{"formula": "TeEt2 adsorbed on α-cristobalite SiO2(101) with 4.9 single silanols per nm²", "case": "coverage 0.61 per nm², intact", "xc": "r2SCAN+rVV10", "shortest nonbonded distance from adsorbate Te to surface H [Å]": 2.48}
{"formula": "TeEt2 adsorbed on hydroxylated α-Al2O3(0001), with 15.3 bridging OH per nm²", "case": "coverage 0.73 per nm², intact", "xc": "r2SCAN+rVV10", "shortest nonbonded distance from adsorbate Te to surface H [Å]": 2.77}